First-principles data

jarandolite CaB₃O₄(OH)₃ (1 1 1) / DFT (r2SCAN) / ionization energy 6.8 eV
Te1 V1 (0 0 1) (space group P4/nmm, #129) / r2SCAN+rVV10 / ionization energy 5.0 eV
O12 Ru2 Sr4 W1 (0001) (space group R3̄, #148) / DFT (r2SCAN) / ionization energy 4.4 eV
Cl1 F3 Ge2 (1 0 0) (space group P2₁3, #198) / DFT (r2SCAN) / ionization energy 6.9 eV
Hg1 Te1 (1 0 0) (space group P4₂/mnm, #136) / r2SCAN+rVV10 / ionization energy 5.2 eV; vs measured: Hg1 Te1 (F-43m): ionisation energy = 5.5 eV (photoelectric threshold)
Bi1 F1 I2 (101̄0) (space group P3̄m1, #164) / r2SCAN+rVV10 / ionization energy 6.6 eV
alpha-MoO₃ (0 1 0) / r2SCAN+rVV10 / ionization energy 8.9 eV; vs measured: MoO3 (Pnma): ionisation energy = 9.5 eV
CsCl-type CsAu (space group Pm-3m), (110) surface / DFT (r2SCAN) / ionization energy 3.8 eV; vs measured: CsAu (Pm-3m): ionisation energy = 4 eV (photoemission threshold)